With r2SCAN+rVV10, we obtain for Cu<sub>2</sub>CdSiTe<sub>2</sub>Se<sub>2</sub> [No. 5] a volumetric mass density of 5.72 g/cm^3, a formation energy with respect to competing phases of 24 meV per atom and an E<sub>coh</sub> of 3.42 eV per atom.
Calculations on a (111) slab of Pd<sub>5</sub>Se<sub>2</sub> [No. 15] with r²SCAN yield a r2SCAN energy change on adsorption of H<sub>2</sub>O without dissociation of -0.46 eV.